Ac₂O₂Se [P2₁/m] / PBE / net magnetic moment μ 0.00 μB/atom
GdPtAl [Pnma] / r2SCAN / V/N 19.9 A^3/atom